Calculated properties

[rev-vdW-DF2] reaction Ru(CH3)Cp(CO)* → RuCp(CO)* + CH3* on Ru(0001): Ru-C separation at the saddle point for the dissociating bond = 2.56 Å, transition-state imaginary-mode wavenumber with immobile slab atoms, sign dropped = 119 1/cm, net Bader charge on the adsorbate in the activated complex = -0.32 e, ΔZPE‡ (forward) = -0.04 eV